When C on O's site next to Nb on Zr's site in monoclinic ZrO2 in P21/c (charge -2, spin 1/2, on the O site with 4 Zr at a mean 2.21 Å, about C1 symmetry, nucleus: Zr with 6 O at 2.08 to 2.30 Å and 1 C at 2.15 Å, 3.3 Å from the atom with the most spin) is calculated with HSE06 (remark: hardly checked against measurements for such a metal; the isotropic part is numerically unsure by about 3 MHz; the isotropic part lacks core polarization), the zirconium-91 principal hyperfine coupling (smallest in magnitude) is 5.11 MHz, the zirconium-91 principal hyperfine coupling (intermediate in magnitude) is 5.53 MHz and the ⁹¹Zr principal hyperfine coupling constant of largest magnitude is 6.59 MHz.